Within r2SCAN, Ca2InOsO6 (space group P21/c) is found to have a calculated E_gap of 1.17 eV.

U₂TaC₃ (space group P6₃/mmc) was studied in r2SCAN, where its crystallographic density Dx equals 14.25 g/cm³, its energy above the lowest-energy combination of other phases equals 111 meV/atom, its E_coh equals 7.33 eV/atom and its total density of states (TDOS) at EF equals 0.62 per eV per atom.

Within r2SCAN+U, KMn₃O₆ (space group Cm) is found to have a formation energy of -1.97 eV/atom.

Within r2SCAN, GdHg₂Cd (space group Fm3̄m) is found to have a mean atomic volume of 23.2 Å³/atom.

Within r2SCAN+rVV10, Tb7MnI12 (space group R-3) (remark: 4f moments left out; the magnetic order is undecided) is found to have a magnetic moment per atom of 0.10 μB per atom.

Within r2SCAN+rVV10, PtTh₂Cl₂ (space group P3̄m1) is found to have a crystallographic density Dx of 8.52 g/cm³, an E_coh of 6.06 eV/atom and a total density of states (TDOS) at EF of 0.464 per eV per atom.

FeSO3 (space group Pnma) was studied in r2SCAN+U, where its maximum atomic magnetic moment μ_max equals 3.48 Bohr magnetons, its μ_0M_s equals 0.00 T and its E(lowest non-FM order) − E(FM) equals -7.3 meV per magnetic atom.

Within HSE06, PtS₂Br₆ (space group P1̄) is found to have a calculated E_gap of 2.65 eV.

K₂PtTe (space group Cmcm) was studied in r2SCAN+rVV10, where its crystallographic density Dx equals 5.61 g/cm³ and its E_coh equals 3.35 eV/atom.

Within r2SCAN, KCr₃O₂N₂ (space group R3̄m) (remark: the magnetic order is undecided) is found to have a magnetic moment per atom of 0.38 μB per atom.

Within r2SCAN+U, KSr₂CoO₄ (space group C2/c) is found to have a calculated lowest direct bandgap of 1.35 eV.

ScRh6As4 (space group P-6m2) was studied in r2SCAN, where its rigidity modulus equals 57 GPa and its Young modulus equals 156 GPa.

CuSiB₆S₂ (space group C2/m) was studied in r2SCAN+rVV10, where its crystallographic density Dx equals 3.17 g/cm³ and its E_coh equals 5.47 eV/atom.

Within r2SCAN+U, manganese fluorotitanate (space group R3̄) is found to have an interstitial lithium storage capacity of 120 mAh/g and a V_avg for Li intercalation of 2.47 V.

Within r2SCANh, Ba₄Fe₃TiO₁₂ (space group Cm) is found to have a mean atomic volume of 12.6 Å³/atom.

AgBe₂InTe₄ (space group I4̄2m) was studied in HSE06, where its calculated lowest direct bandgap equals 2.08 eV.